- monoclinic ZrO2 (P21/c), Al on Zr's site next to N on O's site, charge +2, on the O site with 3 Zr at 2.05 to 2.16 Å, atom: Zr with 6 O at 2.03 to 2.25 Å and 1 N at 2.45 Å, 2.2 Å from the defect: r²SCAN Bader charge of Zr (ground state) 2.61 e, change in the Bader charge of Zr (from the perfect crystal) -0.05 e